cubic yttrium oxide (Ia-3, No. 206), N–Si defect pair (N(O)–Si(Y)), charge 0, on the Y site with 6 O at 2.25 to 2.33 Å, atom: O with 1 Si at 1.73 Å and 3 Y at 2.43 to 2.47 Å, 1.7 Å from the defect by r2SCAN ΔSCF (remark: such values missed their lab check) => O 1s core-level binding energy shift from the defect-free crystal 0.88 eV, initial-state O 1s binding-energy shift with respect to the pristine crystal 0.60 eV, final-state term of the O 1s CLS (referenced to the defect-free bulk) 0.28 eV
polar orthorhombic (Pca21) ZrO2, 0% biaxial strain in the (011) plane of the film by r2SCAN+rVV10 => mean polar displacement of the anions from their fluorite sites 0.288 Å, mean of the two in-plane normal stresses (positive in tension) -0.1 GPa
InP (indium phosphide), Os replacing In (Os(In)), charge-state-specific ground-state geometry by r²SCAN => lowest principal elastic dipole moment at charge 0 (positive sign: defect expands the lattice) -8.7 eV, intermediate eigenvalue of the elastic dipole tensor in charge state 0 (positive for lattice expansion) -8.4 eV, largest principal value of the elastic dipole tensor in charge state 0 (positive for lattice expansion) -3.5 eV
amorphous indium-gallium oxide (1:1 In:Ga), O atom (bonded to 3 In and 1 Ga at 1.84 to 2.32 Å), pristine, quenched model 7 by LAK on r2SCAN geometries (remark: such values missed their lab check; a learned potential made the glass) => ¹⁷O quadrupolar coupling constant C_Q -1.87 MHz